Calculated properties

amorphous In55Ge21Sn14W10 oxide was studied in r2SCAN+rVV10 (remark: a learned potential made the glass), where its ρ equals 6.230 g/cm3, its Young's modulus of elasticity equals 91.5 GPa, its mean coordination of the cations equals 5.35, its average bond length equals 2.047 Å and its formation energy equals -1.84 eV per atom. non-crystalline As26Sb40Se34 was studied in r2SCAN with HSE06's shift (remark: a learned potential made the glass), where its real part of the refractive index at 1550 nm equals 4.574. Within DFT (r2SCAN), amorphous W67Mo22B11 (remark: a learned potential made the glass) is found to have a ρ of 15.84 g/cm3, a CN_avg of 12.5, an average bond length of 2.806 Å and a formation energy of 0.298 eV per atom. Within DFT (r2SCAN), non-crystalline 38.6ZnO·35.1SiO2·17In2O3·9.4HfO2 (remark: a learned potential made the glass) is found to have a static k value of 11.8. non-crystalline 73.3SnO2·22SiO2·4.7Ga2O3 was studied in r2SCAN+rVV10 (remark: a learned potential made the glass), where its ρ equals 5.411 g/cm3, its Young's modulus of elasticity equals 99.9 GPa, its mean coordination of the cations equals 5.25, its average bond length equals 1.980 Å and its formation energy equals -1.97 eV per atom. non-crystalline Ga9Ge36Te35Se20 was studied in r2SCAN with HSE06's shift (remark: a learned potential made the glass; this method failed a lab check: Tauc gap, between like materials), where its theoretical Tauc gap equals 0.612 eV. Within r2SCAN+rVV10, non-crystalline 35TiO2·6ZrO2·59TeO2 (remark: a learned potential made the glass) is found to have a ρ of 4.986 g/cm3, a Young's modulus of elasticity of 60.6 GPa, a mean coordination of the cations of 4.66, an average bond length of 1.955 Å and a formation energy of -2.01 eV per atom. Within r2SCAN with HSE06's shift, non-crystalline Ge43Se57 (remark: a learned potential made the glass) is found to have a real part of the refractive index at 1550 nm of 3.022.